First-principles data

Calculations on Mn₅Al₈ [C2/m] with r2SCAN yield a ρ of 4.45 g/cm³, an energy above the convex hull of competing phases of -1 meV atom⁻¹, an atomization energy per atom of 3.74 eV per atom and a DOS at the Fermi level of 0.30 per eV per atom.
Calculations on MgIr₃GeSb [Pnma] (non-spin-polarized) with r2SCAN yield a ρ of 12.96 g/cm³, an atomization energy per atom of 5.15 eV per atom and a DOS at the Fermi level of 0.348 per eV per atom.
Calculations on LiSrLa₃ZnSb₂O₁₂ [P1] with r2SCAN yield a ρ of 6.54 g/cm³, an energy above the convex hull of competing phases of 0 meV atom⁻¹ and an atomization energy per atom of 5.50 eV per atom.
With r2SCAN, we obtain for PrCuGeH [P-3m1] a ρ of 7.08 g/cm³, an energy above the convex hull of competing phases of 22 meV atom⁻¹ and a DOS at the Fermi level of 0.39 per eV per atom.
With r2SCAN+rVV10, we obtain for Bi₁₁CmGe₁₂Te₃₆ [P321] a ρ of 6.49 g/cm³, an energy above the convex hull of competing phases of 5 meV atom⁻¹, an atomization energy per atom of 3.09 eV per atom and a DOS at the Fermi level of 0.00 per eV per atom.
With r2SCAN, we obtain for K₁₅CuSi₁₆O₁₆N₁₆ [P1] (non-spin-polarized) a ρ of 3.04 g/cm³ and an atomization energy per atom of 5.16 eV per atom.
Calculations on Cs8PdI6 [Pm-3m] with r2SCAN+rVV10 yield a ρ of 4.37 g/cm³, an energy above the convex hull of competing phases of 45 meV atom⁻¹ and an atomization energy per atom of 2.69 eV per atom.
With r2SCAN, we obtain for Zr₁₄O₃N₁₃ [Pm] a ρ of 6.69 g/cm³, an atomization energy per atom of 7.15 eV per atom and a DOS at the Fermi level of 0.124 per eV per atom.